Computed values

## a-SnZnO_x (Sn:Zn = 1:1)
r2SCAN results
remark: a learned potential made the glass; not checked against measurements; sensitive to soft modes
ionic part of the static dielectric constant: 9.7

## AlNi (Pm3̄m), unsupported (110) film with a thickness of 1.82 nm, made, 9-atomic-layer slab, ordered H adsorption on the top side at a coverage of 8.6 × 10¹⁴ atoms/cm²
r2SCAN results
remark: not checked against measurements
adsorption energy per H atom (against ½ H2, negative if bound, without zero-point energy): -0.39 eV

## a-InGaZnO₄ (6.9 OH/nm²), O atom (bonded to 2 H, and to Ga of the surface; donating an H bond to O) of intact adsorbed H2O, adsorption density 0.86 nm⁻²
HSE06 ΔSCF on r²SCAN+rVV10 geometries results
remark: its lab check passed, but had no case like this; one small patch, and a learned potential made the glass; the surface is metastable, as it has a lower form
core-level O 1s binding energy (from the vacuum level of the adsorbate-free surface, calibrated to one measured line): 537.76 eV
core-level O 1s binding-energy shift (relative to the substrate's own line): 3.23 eV

## amorphous Ga-Zn oxide (Ga:Zn = 1:1), O atom (neighbours Ga at 1.86 Å (which has 4 O), Ga at 1.86 Å (3 O), Zn at 2.00 Å (4 O); 2.9 Å from the defect) at an O vacancy (charge +1; the missing O was bonded to 2 Ga and 1 Zn; nearest metals Ga at 1.7 Å, Ga at 1.9 Å, Zn at 2.6 Å, Zn at 2.8 Å and Ga at 3.3 Å)
HSE06 on r²SCAN geometries results
remark: a learned potential made the glass; it may ionize in a larger cell; this form is never the stable one in HSE06
net s spin on the atom (in its PAW sphere): 0.009 electrons
net p spin on the atom (in its PAW sphere): 0.071 electrons

## aqueous equilibrium [MoO(OH)4]⁻ + Cl⁻ + H⁺ ⇌ [MoOCl(OH)3(H2O)]⁻
ωB97M-V/SMD//B3LYP-D4 with no outer waters and a literature proton hydration energy results
remark: not checked against measurements, and ωB97M-V/SMD's mean absolute error on binding constants is 8.1 log units
log10 of the equilibrium constant at 25 °C: 6.6
standard Gibbs energy of reaction at 25 °C: -37.7 kJ/mol

## Ga₄NiY (Cmcm), crystal structure from r2SCAN, cell edges a, c, b in order of increasing length
LAK + Boltzmann transport with a constant relaxation time results
remark: the same calculation in r2SCAN missed its lab check on Hall coefficients for a constant mean free path
ordinary weak-field Hall coefficient at 295 K (negative if electron-like) (field along a): 1.98 ×10⁻¹⁰ m³/C
ordinary weak-field Hall coefficient at 295 K (negative if electron-like) (field along b): 2.00 ×10⁻¹⁰ m³/C
ordinary weak-field Hall coefficient at 295 K (negative if electron-like) (field along c): 2.46 ×10⁻¹⁰ m³/C
ordinary weak-field Hall coefficient at 295 K (negative if electron-like) (averaged over directions): 2.15 ×10⁻¹⁰ m³/C

## Al(CH₃)₂F* on W(110)
rev-vdW-DF2 results
remark: this method missed its lab check on binding energies; a bond is so stretched that an adsorbate may be little more than its pieces; some starts fell apart, so it may be short-lived
harmonic free energy of adsorption at 10 Pa (200 °C): -0.57 eV
harmonic free energy of adsorption at 10 Pa (300 °C): -0.27 eV
harmonic free energy of adsorption at 10 Pa (400 °C): 0.02 eV

## gas-phase EI fragmentation pathway HfO(OH) + e⁻ → [HfO]⁺ + OH + 2e⁻
ωB97M-V//ωB97X-D3(BJ) results
remark: not checked against measurements
thermochemical threshold energy at 0 K: 12.58 eV

## clean (111) surface of copper, reaction Hf(NEtMe)4 → C12H31HfN4* + H* (by C-H scission; Hf(NEtMe)4 = tetrakis(ethylmethylamido)hafnium) at a full inhibitor layer of 3-hexyne (bound by hexyne → C6H9* + ½ H2; 2.7 per nm²), less one molecule per cell,, A = 1.48 nm², P = 10 Pa
transition-state theory on optB88-vdW//r²SCAN+rVV10 results
remark: not checked against measurements; the inhibitors move aside, over an unknown barrier; with estimated vibrations
Arrhenius activation energy of the reaction from the adsorbed state (250 °C): 1.18 eV
log10 of the rate constant of the reaction from the adsorbed state in s⁻¹ (250 °C): 1.0
log10 of the reaction probability per collision (250 °C): -7.9

## amorphous In-Ga oxide (In:Ga = 1:5), O atom (neighbours Ga at 1.83 Å (which has 4 O), Ga at 1.86 Å (3 O), In at 2.15 Å (6 O); 2.68 Å from the defect) at an O vacancy (charge +1; the missing O was bonded to 3 Ga; nearest metals Ga at 1.8 Å, Ga at 2.2 Å, Ga at 2.2 Å, Ga at 2.7 Å and Ga at 3.4 Å)
r2SCAN results
remark: not checked against measurements; a learned potential made the glass; this form is never the stable one in HSE06
isotropic ¹⁷O hyperfine coupling: -73.9 MHz
principal ¹⁷O hyperfine value (smallest in size): -62.9 MHz
principal ¹⁷O hyperfine value (middle in size): -63.5 MHz
principal ¹⁷O hyperfine value (largest in size): -95.4 MHz

## Si(111) with a full layer of Cl, one on each top Si atom, etch step (*Si)3SiCl + H2O(g) + H2O(g) → (*Si)3Si(OH) + HCl(g) + H2O(g) (H2O replacing Cl, with a second H2O as the proton's relay), in-plane supercell area: 1.15 nm2
transition-state theory on HSE06-D3(BJ)//r²SCAN+rVV10 results
remark: r2SCAN+rVV10 missed its lab check on barriers
log10 of the rate constant of crossing the barrier in s⁻¹ (from the adsorbed state, 25 °C): -6.0
log10 of the rate constant of crossing the barrier in s⁻¹ (from the adsorbed state, 250 °C): 0.8
log10 of the rate constant of crossing the barrier in s⁻¹ (from the adsorbed state, 600 °C): 4.4

## otherwise clean Si(001)-2×1, with one Sn atom just under the site, reaction Cl* + H* → HCl(g) (recombinative desorption) at neighbouring atoms of two dimers in one row (Si-Cl and Si-H), 2.36 nm² cell
r²SCAN+rVV10 results
zero-point correction to the reaction energy (to the separated products): -0.08 eV

## unsupported 12-cation-layer HfO₂ (110) slab cleaved from the cubic Fm-3m phase, both faces clean, not allowed to lower its symmetry
one-shot HSE06 on r²SCAN+rVV10 orbitals and geometries results
remark: not checked against measurements; keeps its phase only while its symmetry is held; the k-mesh can miss a band edge
ionisation energy (mean of both faces): 5.87 eV
electron affinity (mean of both faces): 1.21 eV
calculated band gap (counting any surface states): 4.66 eV

## ferroelectric Pca2_1 Hf₀.₅Zr₀.₅O₂(001) film sandwiched between Ti-terminated TiN(111) electrodes under short-circuit conditions, 8 cation planes thick, ordered alloy, rock-salt TiN strained to fit the film, abrupt single-domain model, polarization counted from cubic fluorite, with 1/2 F added for each outermost cation at its top interface
r²SCAN+rVV10 results
remark: not checked against measurements; sensitive to spin
difference between the polarities in the two interfaces' mean electron barrier (polarized up minus down): 0.30 eV

## the reaction IrCl(CO)2* → IrCl(CO)* + CO* on Al/Ir-terminated IrAl(110)
r²SCAN+rVV10//rev-vdW-DF2 results
remark: the same calculation in rev-vdW-DF2 missed its lab check; the barrier may be too low, as DFT didn't follow the whole path
activation barrier from the adsorbed reactant: 0.07 eV

## amorphous SiO2 with 4.1 OH per nm², reaction O-H* + RuO4 → O-RuO3(OH)* at a full inhibitor layer of acetic acid (bound by AcOH + OH* → C2H3O2* + H2O; 3.4 per nm²), 1.45 nm² cell
optB88-vdW//r²SCAN+rVV10 results
remark: not checked against measurements; one patch of a glass that a learned potential made; the slab has a lower form
transition-state energy (relative to the separated reactants): 1.19 eV
activation barrier (from the adsorbed state): 1.82 eV
shift of the transition-state energy by the inhibitor (inhibited less uninhibited surface, each at its best site): 0.66 eV
reaction energy (from the separated reactants to the adsorbed products): 1.03 eV

## bare Pt(111), reaction MoO2Cl2 → MoO2Cl* + Cl* at a full inhibitor layer of aniline (bound by aniline → aniline*; 1.8 per nm²), less one molecule per cell,, 1.67 nm² cell, gas at 10 Pa
transition-state theory on rev-vdW-DF2//r²SCAN+rVV10 results
remark: not checked against measurements; with estimated vibrations
Arrhenius activation energy of the reaction from the adsorbed state (400 °C): 0.27 eV
log10 of the rate constant of the reaction from the adsorbed state in s⁻¹ (400 °C): 11.2
log10 of the reverse rate constant in s⁻¹ (400 °C): 9.3
log10 of the forward rate per site in s⁻¹, ignoring the reverse reaction (400 °C): 4.2

## reaction MoH2(EtCp)2* → MoH2(cyclo[C(CH2CH2)CHCHCHCH])(EtCp)* + H* on Mo(110)
r²SCAN+rVV10//rev-vdW-DF2 results
remark: the same calculation in rev-vdW-DF2 missed its lab check; it probably has a faster way to split
activation barrier from the adsorbed reactant: 0.72 eV
energy of the transition state relative to the gas-phase reactant: -4.50 eV

## zinc-blende ZnSe (F4̄3m), Fe dopant on a Zn site
HSE06 results
remark: this method missed its lab check on levels
emission width at 300 K (electron capture at charge +1): 0.28 eV

## a shorted capacitor of polar (Pca21) Hf0.5Zr0.5O2 (001) between Au(111) electrodes, 8 cation planes thick, ordered alloy, fcc Au strained to fit the film, abrupt single-domain model, polarization counted from cubic fluorite, planes counted from the interface that the polarization points away from
r²SCAN+rVV10 results
remark: not checked against measurements; an electrode reconstructed
out-of-plane polar cation-anion offset in cation plane 2: 0.37 Å
out-of-plane polar cation-anion offset in cation plane 3: 0.29 Å
out-of-plane polar cation-anion offset in cation plane 4: 0.30 Å
out-of-plane polar cation-anion offset in cation plane 5: 0.30 Å
out-of-plane polar cation-anion offset in cation plane 6: 0.31 Å
out-of-plane polar cation-anion offset in cation plane 7: 0.35 Å

## isolated system of one neutral xenon atom and one neutral tantalum atom, for the lowest-energy unrestricted determinant found
scalar-relativistic r²SCAN results
expectation value of S² (2.6 Å apart): 8.76
expectation value of S² (2.8 Å apart): 8.76
expectation value of S² (3 Å apart): 3.79
expectation value of S² (3.25 Å apart): 3.80
expectation value of S² (3.5 Å apart): 3.79

## La-substituted polar orthorhombic Hf₀.₅Zr₀.₅O₂ with La on 6.25% of cation sites and 1.56% of the O sites vacant to compensate it, (111) epitaxial film, +1% biaxial strain, alloy modeled by one Hf₁₅Zr₁₅La₂O₆₃ SQS
r²SCAN+rVV10 results
mean Born effective charge of La: 4.29 e
mean Born effective charge of Hf: 5.23 e
mean Born effective charge of Zr: 5.29 e
mean Born effective charge of O: -2.64 e

## HgTaS2 (R-3m), r2SCAN structure
LAK + Boltzmann transport with a constant mean free path results
remark: the same calculation in r2SCAN missed its lab check; without dispersion, so weakly bound layers or chains may lie too far apart; the lattice has imaginary phonons at 295 K in one or more functionals; so anisotropic that a polycrystal's value can lie far from the mean
apparent carrier density from the size of the mean Hall coefficient at 295 K: 2.26 ×10²² cm⁻³
Hall mobility at 295 K per nm of mean free path: 1.35 cm²/(V s)

## wurtzite AlN with Ca on 16.7% of the cation sites and Zr on 16.7% of the cation sites, (0001) film at -2% biaxial strain, one quasi-random Al32Ca8Zr8N48 cell
LDA results
remark: not checked against measurements
longitudinal sound speed along c at open circuit: 8.43 km/s

## TiN (100), bare, reaction [C6H6N]* + Ru(EtCp)2 → EtCp* + [C6H6N]Ru(EtCp)* (Ru(EtCp)2 = bis(ethylcyclopentadienyl)ruthenium) at a full inhibitor layer of aniline (bound by aniline → C6H6N* + ½ H2; 4.5 per nm²), less one molecule per cell,, 1.78 nm² periodic slab model
r²SCAN+rVV10 results
remark: not checked against measurements; a lower path may exist; from a constrained structure, not a true saddle; its electronic state is in doubt
activation barrier (from the adsorbed state): 5.03 eV

## bare germanium (001) wafer surface, 2×1 reconstructed, reaction H2O(g) → OH* + H* (dissociative adsorption) at neighbouring atoms of two dimers in one row (bare Ge and bare Ge), 2.56 nm² simulation cell
r²SCAN+rVV10 results
length of the new O-Ge bond in the product: 1.81 Å
length of the new H-Ge bond in the product: 1.54 Å

## product complex of the gas-phase ligand exchange CuCl + Al(N(CH3)2)3 → Cu(N(CH3)2) + Al(N(CH3)2)2Cl, singlet spin state
ωB97X-D3(BJ) results
entropy at 298 K and 1 bar relative to the separated reactants: -169.7 J/(mol K)
Cu-N distance (additional bond between the two reactants): 2.02 Å
Cu-N Mayer bond order (additional bond between the two reactants): 0.53
total Hirshfeld charge on the first reactant's atoms: 0.14 e

## Al(CH3)3 adsorbed on Al/Sc-terminated Al3Sc(111) precovered with 8.6 Cl per nm², 1.16 nm² cell
rev-vdW-DF2 results
remark: this method missed its lab check on clean surfaces; it binds differently on the clean surface
change in adsorption energy from the clean surface (positive if weaker): 0.53 eV

## dissociative attachment process e + OsOF₃ → O⁻ + OsF₃ in the gas phase
ωB97M-V//ωB97X-D3(BJ) results
remark: not checked against measurements; unsure, as CCSD(T) disagrees
thermochemical threshold energy at 0 K: 3.64 eV

## the reaction C2H4* → CH2CH* + H* on Si-terminated TiSi(210) (axes b < c < a)
r²SCAN+rVV10//rev-vdW-DF2 results
remark: not checked against measurements
reaction energy (each species adsorbed separately): -0.15 eV

## Mg-substituted polar orthorhombic HfO₂ with Mg on 3.12% of cation sites and 1.56% of the O sites vacant to compensate it, (111) film, equibiaxial strain +3%, one SQS realization (Hf₃₁MgO₆₃), lowest unconstrained path found for polarization switching in 32 f.u.
PBEsol results
remark: not checked against measurements
switching barrier: 16.3 meV per formula unit

## gas-phase dissociative ionization e⁻ + As(SiMe3)Cl2 → As(SiMe3)Cl⁺ (rearranged) + Cl + 2 e⁻
PBE0-D3(BJ)//ωB97X-D3(BJ) results
remark: not checked against measurements
thermochemical threshold energy at 0 K: 11.07 eV